Calculated properties

[r2SCAN+rVV10] C6H22Cl4N2Sn in P-1, #2: elastic constant (C45) = 0.5 GPa, elastic constant (C46) = 1.1 GPa, elastic constant (C56) = 0.1 GPa
[r2SCAN+rVV10] BaIn3Bi2 in C2/m, #12: elastic constant (C44) = 7.9 GPa, elastic constant (C55) = 21.4 GPa, elastic constant (C66) = 13.2 GPa, elastic constant (C15) = 1.5 GPa, elastic constant (C25) = -3.0 GPa, elastic constant (C35) = -5.0 GPa
[r2SCAN] BaMgB2O5 in P2_1/c, #14: elastic constant (C46) = -20.4 GPa
[r2SCAN] AuSnF in C2: elastic constant (C11) = 108 GPa, elastic constant (C12) = 68.2 GPa, elastic constant (C13) = 29.2 GPa, elastic constant (C22) = 112 GPa, elastic constant (C23) = 30.2 GPa, elastic constant (C33) = 77.4 GPa